When cubic B6Sr (No. 221) is calculated with DFT (LDA) (remark: doubtful: it includes the strain energy of another functional's geometry), the formation energy from the elements is -0.46 eV atom⁻¹. Experiment gives it a formation enthalpy of -50.4 kcal/mol (298 K). When an indium substitutional on cadmium (site 2 of 3) in monoclinic Cd3HgS6Zn2 (No. 8) (1 in 9) is calculated with WC (remark: doubtful: it includes the strain energy of another functional's geometry), the substitutional energy is 1.01 eV. We ran rSCAN on a platinum substitutional on palladium (next to 3 Li, 1 Na and 8 Pd) in monoclinic LiNaPd6 (No. 12) (under +2% of biaxial strain in the (001) plane ({101} on the underlying tetragonal axes), 16.7% Pt) and found that its electronic density of states near the Fermi level (within about 0.4 eV) is 0.922 states/eV per atom. We ran DFT (PBEsol) on a neutral Sc vacancy (site 1 of 2) in YSc2N3 (C2/m) (24-atom cell) (remark: doubtful: the moment doesn't fit the electron count, so bands are partly filled on this k-mesh) and found that its net spin magnetic moment per cell is 1.539 μ_B and its maximum local spin moment is 0.237 μ_B. When a (010) film of KO3Cl (about 11 Å thick, with S for the outermost O) is calculated with hybrid DFT (HSE06), the calculated bandgap energy is 4.71 eV. When the cubic Al(001) surface (No. 225) (8.0 Å film) is calculated with r²SCAN+D4, the γ_surf is 1.26 J m⁻². In the lab, Al (Fm-3m) shows a mean surface energy of 1.1 J/m² (300 K, approximate). We ran DFT (PBE) on the neutral copper vacancy in orthorhombic CuGaS2 (No. 31) (32-atom cell, from the pure elements) and found that its E_form is 0.42 eV. We ran DFT (PBEsol) on cubic MnS2 (No. 227) and found that its lattice constant a is 9.373 Å. We ran DFT (LDA) on tetragonal Cl6SnTl2 (No. 139) (remark: doubtful) and found that its reciprocal of the direction-averaged inverse hole effective mass is 1.564 m_0. When the neutral aluminum vacancy (next to 1 As and 3 Sb) in trigonal Al3AsPSb (No. 156) (24-atom cell) is calculated with DFT (PBE) (remark: doubtful), the net spin magnetic moment per cell is 0.001 μ_B and the maximum local spin moment is 0.000 μ_B. When a boron substitutional on nitrogen (next to 3 Mo and 3 Nb) in hexagonal MoN3Nb2 (No. 187) (1 in 12) is calculated with PET-OMAD-S (machine-learned potential), the substitutional energy is 0.99 eV. We ran DFT (PBEsol) on the (110) surface of Sc2GaN3 (I4/mmm) (4.4 Å film) and found that its γ_surf is 1.13 J m⁻². We ran WC on a chromium substitutional on cobalt in stannite-type CoCu2S4Sn (1 in 4) (remark: doubtful: it includes the strain energy of another functional's geometry) and found that its substitutional energy is -0.16 eV. We ran DFT (PBE) on LiBiSe2 (R-3m) and found that its calculated largest spacing between adjacent energy levels near the Fermi level is 0.983 eV and its calculated energy separation between the highest filled and lowest empty states is 0.983 eV. We ran DFT (LDA) on IrO2 (P42/mnm) and found that its formation energy from the elements is -1.27 eV atom⁻¹. In the lab, it shows a formation enthalpy of -242 kJ/mol, or -0.836 eV/atom (tetragonal). When the neutral lead vacancy in tetragonal GeLi2PbS4 (No. 121) (32-atom cell, from the pure elements) is calculated with DFT (r2SCAN), the E_form is 3.95 eV.